| Crystal | System | Functional | Remark | Initial-state In 1s binding-energy shift (relative to its element's mean in the defect-free film) [eV] | Initial-state In 1s binding-energy shift (relative to the same atom without the defect) [eV] |
|---|---|---|---|---|---|
| InGaZnO4 (amorphous, low density, 4.75 g/cm³) | In atom (bonded to 4 O and 1 H; to 5 O without the defect; 2.07 Å from the defect) at an O vacancy holding two H (charge +2; as one H on metal and a hydroxyl; the missing O was bonded to 1 In, 1 Ga and 1 Zn; nearest metals Ga at 1.8 Å, In at 2.1 Å, Zn at 2.6 Å, Ga at 3.1 Å and Zn at 3.8 Å) | r²SCAN | not checked against measurements; a learned potential made the glass; without the cell's charged background, about 0.2 eV higher per unit of positive charge; with the core hole its sign may differ | 0.92 | 0.83 |